| crystal | space group | functional | result |
|---|---|---|---|
| Ga2MnS2Se2 | P1 | PBEsol+SOC | maximum site-projected spin moment 4.245 Bohr magnetons; largest absolute orbital contribution to an atom's magnetic moment 0.010 Bohr magnetons |
| ScBrCl2 | P1 | r2SCAN+D3(BJ) | ω_max(Γ) of the simulation cell 346.0 cm⁻¹; alloy formation enthalpy from the R-3 parent compounds ScBr3 and ScCl3 3.097 meV per atom |